DFT results

TaNb₃In₂C₂ (P3m1) was studied in DFT (r2SCAN), where its bulk modulus equals 173 GPa.